First-principles data

Within HSE06-D3(BJ)//r2SCAN+rVV10, the reaction Al(NH3)2* + 3 F* → Al vacancy + AlF3(NH3)2(g) at a top Al atom (originally bonded to 3 O and 3 F) on fluorinated α-Al2O3(0001), θ(F) = 15.3 nm⁻² (1.37 nm² cell) (remark: not checked against measurements) is found to have a ΔE_des of the etch product of 2.24 eV.